Computed values

TiW2Os in F-43m, #216 | PBE | calculated electronic band gap 0.00 eV
dibarium silicide in Pnma, #62 | HSE06 | calculated electronic band gap 0.28 eV